First-principles data

1. Al₂AgKF₈ (space group Cmmm): PET-MAD-S 1.6+D3(BJ) (machine-learned potential) lowest optical-branch frequency at the BZ center (negative for an imaginary mode) -110.1 cm⁻¹
2. AsF₅ (space group I4/m), under 0.5 GPa: PBE+D3(BJ) lowest optical-branch frequency at the BZ center (negative for an imaginary mode) -105.6 cm⁻¹, average high-frequency dielectric constant 2.207, isotropically averaged refractive index n(λ → ∞) 1.486, signed birefringence (nε − nω) 0.090
3. Ga₅In₂N₇ (space group I-4m2): SevenNet-0+D3(BJ) (machine-learned potential) lowest optical-branch frequency at the BZ center (negative for an imaginary mode) 71.15 cm⁻¹
4. TaErLi (space group P6₃/mmc): PET-OMat-S (machine-learned potential) lowest optical-branch frequency at the BZ center (negative for an imaginary mode) 37.98 cm⁻¹
5. KAlF4 (space group Cmmm): SevenNet-0+D3(BJ) (machine-learned potential) lowest optical-branch frequency at the BZ center (negative for an imaginary mode) 20.19 cm⁻¹
6. Pb2SnRuO6 (space group P4/mmm): SevenNet-l3i5 (machine-learned potential) lowest optical-branch frequency at the BZ center (negative for an imaginary mode) -98.79 cm⁻¹
7. WMoN2 (space group Pmm2), +3% biaxial strain in the (001) plane: PET-OMAD-S (machine-learned potential) lowest optical-branch frequency at the BZ center (negative for an imaginary mode) 129.8 cm⁻¹
8. Sr2F3Cl (space group R3m): SevenNet-0 (machine-learned potential) lowest optical-branch frequency at the BZ center (negative for an imaginary mode) 69.69 cm⁻¹
9. Co₂Mo (space group Fd-3m): PBEsol lowest optical-branch frequency at the BZ center (negative for an imaginary mode) 38.73 cm⁻¹
10. ordered Ge₀.₅Si₀.₅O₂ (space group I-4): PBEsol lowest optical-branch frequency at the BZ center (negative for an imaginary mode) 145.8 cm⁻¹
11. rhombohedral Al₄C₃, +1.2% (11-20) biaxial strain: SevenNet-l3i5 (machine-learned potential) lowest optical-branch frequency at the BZ center (negative for an imaginary mode) 168.3 cm⁻¹
12. CoMnV₂As₂ (space group R3m), -4.5% (11-20) biaxial strain: PBE lowest optical-branch frequency at the BZ center (negative for an imaginary mode) 137.2 cm⁻¹